Computed values

| Formula | System | Theory | Remark | Result |
|---|---|---|---|---|
| CH3C(CH3)CHC(CH3)CH3 adsorbed on Ru(0001) | - | RPBE//rev-vdW-DF2 | the same calculation in rev-vdW-DF2 missed its lab check; some starts fell apart, so it may be short-lived | formation energy with CH4(g) and H2(g) as reference states 6.76 eV |
| SiHCl2 adsorbed on Si-terminated PtSi(011) (axes b < a < c) precovered with 5.1 F per nm² | 1.58 nm² cell | optB88-vdW//rev-vdW-DF2 | the same calculation in rev-vdW-DF2 missed its lab check on clean surfaces | formation energy relative to HCl(g), SiH4(g) and H2(g) -2.16 eV; adsorption energy relative to that on the clean surface (positive = destabilized) 0.56 eV |
| chlorine incorporated in place of oxygen in an amorphous In-Ga-O network (In-to-Ga ratio of 2 to 1) | site: O, original coordination: 2 Ga (1.86, 1.94 Å) + 1 In (2.26 Å), Fermi level: CBM, reference states: ½Cl2 and ½O2 | HSE06 (relaxed in HSE06) | a learned potential made the glass; not checked against measurements; one site in one model; includes a lasting rearrangement of the glass | defect formation energy E^f[X^q] for q = -1 3.83 eV |
| interstitial O in amorphous In-Zn-O with an In/Zn atomic ratio of 1/3 | at a site where it rests at charge 0 as a peroxide ion, with O bonded to Zn at 2.07 Å, In at 2.28 Å, In at 2.41 Å, and O bonded to Zn at 2.05 Å, Zn at 2.10 Å, In at 2.22 Å, Fermi level at the conduction band minimum, against ½O2 | HSE | a learned potential made the glass; not checked against measurements, and a related check on crystals missed; one site in one model; includes a lasting rearrangement of the glass | defect formation energy E^f[X^q] for q = 0 0.82 eV |
| AlH2(N(CH3)3) adsorbate on Mo(110) | - | rev-vdW-DF2 | this method missed its lab check; some starts fell apart, so it may be short-lived | formation energy (reference phases: Al(s), CH4(g), NH3(g), H2(g)) -0.36 eV |
| SiHF adsorbed on Si-terminated ZrSi2(021) (axes c < a < b) | - | optB88-vdW//rev-vdW-DF2 | the same calculation in rev-vdW-DF2 missed its lab check | formation energy relative to HF(g), SiH4(g) and H2(g) -1.87 eV |
| Al(N(CH3)2)3I adsorbed on Al-terminated Al3Ti(110) | - | RPBE//rev-vdW-DF2 | the same calculation in rev-vdW-DF2 missed its lab check | formation energy w.r.t. Al(s) + CH4(g) + NH3(g) + HI(g) + H2(g) 4.93 eV |
| CH3CCHCCH3 on Al-terminated θ-CuAl2(001) | - | optB88-vdW//rev-vdW-DF2 | the same calculation in rev-vdW-DF2 missed its lab check | formation energy with CH4(g) and H2(g) as reference states 4.06 eV |
| substitutional fluorine impurity (F_O) in amorphous In-Ga-Zn-O of composition In:Ga:Zn = 2:1:3 | site: O, original coordination: 2 Zn (1.85, 2.10 Å) + 1 In (2.15 Å), Fermi level: CBM, reference states: ½F2 and ½O2 | HSE06 (relaxed in HSE06) | a learned potential made the glass; not checked against measurements; one site in one model; includes a lasting rearrangement of the glass | defect formation energy E^f[X^q] for q = -1 0.46 eV |
| interstitial H atom in the vicinity of the a-HfO2/a-In3GaZn2O8 interface | host a-In3GaZn2O8, depth from interface 2: 3.6 Å, bonded neighbors: 1 O at q = +1, 1 Ga and 1 In at q = -1, Fermi level: VBM of a-In3GaZn2O8, reservoir: H2 molecules | r²SCAN | one site in one model; its depth differs with its charge; not checked against measurements | E^f (q = -1) 2.94 eV |
| Ta((CH3)3CN)N adsorbed on N-terminated ε-TaN(10-11) | - | rev-vdW-DF2 | this method missed its lab check | formation energy (reference phases: Ta(s), CH4(g), NH3(g), H2(g)) 0.27 eV |
| CH3CH(CH3)NC(CH3)O adsorbed on the Cu (111) facet | - | optB88-vdW//rev-vdW-DF2 | the same calculation in rev-vdW-DF2 missed its lab check | formation energy w.r.t. CH4(g) + H2O(g) + NH3(g) + H2(g) 3.54 eV |
| Al(N(CH3)2)2Cp adsorbed on Al-terminated γ-TiAl(110) | - | rev-vdW-DF2 | this method missed its lab check | formation energy E_f with respect to Al(N(CH3)2)2Cp(g) -2.64 eV; formation energy (reference phases: Al(s), CH4(g), NH3(g), H2(g)) 6.59 eV |
| oxygen vacancy (V_O) in the vicinity of the SiO2/Si(110) interface | 5.5 Å inside amorphous SiO2 from interface 2, site with 2 bonds to Si, E_F set at E_V of Si, exchange with O2 molecules | HISS | one site in one model; not checked against measurements | E^f (q = +1) 7.68 eV; E^f (q = 0) 6.53 eV |
| Al(CH3) adsorbed on the Co (0001) facet | - | RPBE//rev-vdW-DF2 | the same calculation in rev-vdW-DF2 missed its lab check | E_form (ref. Al(s), CH4(g), H2(g)) -0.26 eV |
| CH2CHCH adsorbed on Rh(211) | - | RPBE//rev-vdW-DF2 | the same calculation in rev-vdW-DF2 missed its lab check | formation energy with CH4(g) and H2(g) as reference states 3.33 eV |